Calculated properties

intermetallic CoNiAl2 in P4/mmm, #123, Ga_Co defect, 1 in 8 / PBEsol / energy of substitution: 1.8 eV
MgZnO2 in R3m, (11-20) surface, 9.7 Å film / HSE06 / conduction band minimum below the vacuum level: 3.1 eV
(001)-oriented trirutile Li2TiF6 surface, 13.6 Å film / r2SCAN+D3(BJ)-ATM / E_vac − E_VBM: 8.8 eV
(0001)-oriented ilmenite-type LiTaO3 surface in R-3, #148, 14.5 Å film / MACE-MPA-0 (machine-learned potential) / surface energy per unit area: 0.3 J m⁻²